crystal & symmetry & method & formation energy [eV/atom] \\
\hline
Th$_{3}$Mn$_{2}$Co$_{2}$Si$_{4}$ & Immm & r²SCAN & -0.65 \\